Calculated properties

## W in place of one Ti atom 1.0 Å below the Si-terminated C54-TiSi2(111) surface, axes a < b < c
rev-vdW-DF2 results
remark: the clean surface is partly reconstructed
W–Ti nearest-neighbour distance: 3.13 Å